Simulation summary

According to HSE06, ZrRuIrSi<sub>2</sub> [I-4m2] has an energy of formation of -1.07 eV per atom.